Computed values

[DFT (r2SCAN)] tetragonal yttrium scandium indium nitride Y₂Sc₃In₂N₇ [I4mm], C on the N site (C_N) (next to 1 In and 5 Sc), 14.3% C: calculated gap between filled and empty levels = 0.000 eV
[SevenNet-0 (machine-learned potential)] monoclinic Ba₂ZnSi₂O₇ [C2/c]: energy of formation = -2.8 eV per atom